At the AM05 level, the point defect Na_{Ge} in LT-PtTiGe (1/8 substitution) (remark: doubtful) shows a net spin magnetisation per cell of 1.073 μB. According to GGA-PBEsol, Cu₃Ca₂O₅ in Cmmm, No. 65 has a Debye temperature Θ_D from the average sound velocity of 476.0 K. According to HSEsol, MoGe₂O₆ in C2/c, No. 15 has a net spin moment of 0.22 Bohr magnetons per atom. According to GGA-PBEsol, a (001)-oriented Ag₃Au₂ surface in Immm, No. 71 (14.3 Å thick layer) (remark: doubtful) has an electron work function of 4.35 eV. According to r²SCAN, AlCu₃Ti₂ in Cmmm, No. 65 has a net spin moment of 0.28 Bohr magnetons per atom. At the r²SCAN level, a (101)-oriented film of AlFe₃V₂ (~11 Å slab cut parallel to {310} of the cubic parent structure, with Ni occupying the outermost Fe sites) (remark: doubtful) shows an electronic DOS in a window of about ±0.2 eV centered on the Fermi energy of 0.729 states/eV per atom, a spin polarisation near the Fermi level of -10.89 % and a largest local magnetic moment (spin contribution) of 2.725 μB. According to GGA-PBEsol, a (001)-oriented In₂Sc₄O surface in I4/mmm, No. 139 (15.1 Å thick layer) has an electronic DOS in a window of about ±0.2 eV centered on the Fermi energy of 0.531 states/eV per atom. At the LDA level, a (100)-oriented PdRhLaP₂ surface in P4/nmm, No. 129 (4.2 Å thick layer) shows an electron work function of 4.26 eV. According to HISS, a (110)-oriented Ru₃Ta₅ surface in P4/mmm, No. 123 (4.5 Å thick layer) (remark: doubtful) has an electronic DOS in a window of about ±0.2 eV centered on the Fermi energy of 0.787 states/eV per atom. According to r2SCAN+D3(BJ)-ATM, the point defect Sc_{Ti} in Sn₂TiS₂Se₄ in P-3m1, No. 164 (1/4 substitution) (remark: doubtful: the moment doesn't fit the electron count, so bands are partly filled on this k-mesh) has a net spin magnetisation per cell of 0.556 μB and a largest local magnetic moment (spin contribution) of 0.056 μB. According to TPSS, Be₈PO₇ in Cc, No. 9 (middle impurity pair) has a net spin magnetisation per cell of 2 μB and a largest local magnetic moment (spin contribution) of 0.339 μB. According to HSE06, Li₂K₃CsSb₂ in Pm, No. 6 has a calculated VBM–CBM gap of 1.38 eV. At the GGA-PBEsol level, a (110)-oriented IrCrVSi surface in F-43m, No. 216 (4.1 Å thick layer) (remark: doubtful) shows an electronic DOS in a window of about ±0.2 eV centered on the Fermi energy of 0.780 states/eV per atom, a spin polarisation near the Fermi level of -29.34 % and a largest local magnetic moment (spin contribution) of 2.094 μB. At the HSE06 level, Ti substituting for Sc in ScPt2Si2 in P4/nmm (1 in 8) (remark: doubtful: it includes the strain energy of another functional's geometry) shows a substitution energy E_sub of 1.16 eV. According to GGA-PBEsol, BiSnAg₂Au₂ in I4mm, No. 107 has an electronic DOS in a window of about ±0.4 eV centered on the Fermi energy of 0.332 states/eV per atom. According to GGA-PBEsol, FeZnNa₂F₆ in Amm2, No. 38 has an a-axis lattice constant of 14.90 Å, a cell length b of 3.012 Å, a c of 10.24 Å, a volumetric mass density of 4.066 g/cm3, an average nearest-neighbor distance of 2.096 Å and an average nearest-neighbor distance around Fe (CN = 6) of 2.068 Å. At the r2SCAN-L level, the (010) surface of SnGeSeTe in R3m (10.4 Å film) (remark: doubtful: it includes the strain energy of another functional's geometry) shows a surface energy of 0.26 J m⁻². According to HISS, the (11-20) surface of LiBaInCl6 in P312 (9.9 Å film) has an EA of 3.51 eV. At the r²SCAN level, a (11-20)-oriented NiLaGe surface in P6₃/mmc, No. 194 (4.1 Å thick layer) shows an electron work function of 3.70 eV. At the MACE-MPA-0+D3(BJ) (machine-learned potential) level, the neutral point defect As_{In} (site 4 of 6) in In₆P₃AsSb₂ in Pm, No. 6 (24-atom host supercell, chemical potentials taken from the elemental phases) shows an E_f of 1.29 eV. According to r2SCAN+rVV10+SOC, a (100)-oriented SnCa₂Te₃ surface in Immm, No. 71 (8.9 Å thick layer) (remark: doubtful: it includes the strain energy of another functional's geometry) has a surface energy of 0.56 J m⁻². According to rMS-RPBEl, the point defect K_{Ba} in Ga₆IrBa in P4/mmm, No. 123 (1/4 substitution) has an electronic DOS in a window of about ±0.4 eV centered on the Fermi energy of 0.393 states/eV per atom. At the GGA-PBEsol level, a (100)-oriented UPAs surface in P4/nmm, No. 129 (9.5 Å thick layer) shows an average nearest-neighbor distance of 2.657 Å, a distance between the top and bottom atomic planes of the slab of 7.662 Å and a separation of the closest pair of atoms of 2.594 Å. At the r²SCAN level, the point defect Ca_{Sc} in AlB2-type ScB₂ (1/8 substitution) shows an electronic DOS in a window of about ±0.4 eV centered on the Fermi energy of 0.271 states/eV per atom.